Calculations on the third transition state in the aqueous cleavage of the Si-P bond of Si(OH)3-PH2 (a cluster model of phosphorus-doped silicon) by HF2⁻ (3 further explicit waters, etchant at 1 mol/L, associative path; at this point: H transfer) with B3LYP-D4/C-PCM yield a Si–P(leaving group) distance of 3.925 Å and a magnitude of the imaginary wavenumber of 1121 cm-1.